1. arsenic vacancy near the Al$_2$O$_3$/In$_{0.5}$Ga$_{0.5}$As(110) interface, 0.6 Å into the In0.5Ga0.5As from interface 1, the upper (110) face of In0.5Ga0.5As against Al2O3, at a site bonded to 1 Al + 2 Ga + 1 In: r2SCAN meta-GGA (remark: one site in one model; includes a wider rearrangement of the stack; not converged with the cell's size; the same calculation in HSE06 missed its lab check) effective correlation energy U_eff at charge state 0 -0.21 eV